DFT results

AsMnPd5 [P4/mmm, No. 123], (001) plane strained biaxially by -1%
functional: PBEsol
remark: not the ground state
density of states within about 0.4 eV of the Fermi level: 0.416 states/eV per atom
largest spin moment on one atom: 3.954 μB
energy relative to the unstrained cell: 2.384 meV/atom
mean in-plane stress, positive in tension: -2.426 GPa

Hf2Se8VZr [C2/m, No. 12]
functional: r²SCAN+rVV10
density of states within about 0.4 eV of the Fermi level: 0.299 states/eV per atom
spin polarisation near the Fermi level: 66.91 %
largest spin moment on one atom: 1.457 μB

CoIn2 [Fddd, No. 70], -1.5% uniaxial deformation along [001]
functional: r2SCAN
remark: doubtful: the average over energy may be far from the value at the Fermi level itself, and can even change the other way
density of states within about 0.4 eV of the Fermi level: 0.857 states/eV per atom

TiMoWO9 [P4mm]
functional: r²SCAN+rVV10
density of states within about 0.4 eV of the Fermi level: 0.304 states/eV per atom
spin polarisation near the Fermi level: -61.54 %
largest spin moment on one atom: 0.644 μB

Hf3Fe2Ni [P4/mmm]
functional: LDA
density of states within about 0.4 eV of the Fermi level: 0.838 states/eV per atom

Ge3Sc2Se3Te3 [R3m, No. 160]
functional: r²SCAN+rVV10
density of states within about 0.4 eV of the Fermi level: 0.203 states/eV per atom

S6Si5 [C2/m, No. 12]
functional: AM05
density of states within about 0.4 eV of the Fermi level: 0.300 states/eV per atom

VPt2S2Se4 [P-3m1], spins alternating (10-10) planes
functional: LDA
density of states within about 0.4 eV of the Fermi level: 0.485 states/eV per atom
largest spin moment on one atom: 1.294 μB